DFT results

crystal	space group	theory	luminous transmittance in daylight (200 nm film) [%]	555 nm reflectivity [%]	plasmonic quality factor −ε_1/ε_2 at 555 nm	reflectance contrast between polarisations at 555 nm [points]
GeNbS4	Amm2	r²SCAN	21	24	0.00	12